DFT results

formula & space group & functional & remark & excess enthalpy over a mechanical mixture of Imma SiS and Imma GeS [meV per atom] \\
\hline
Si3GeS4 & C2 & rev-vdW-DF2 & doubtful: the cell and its end members may not have kept one structure & 3.070 \\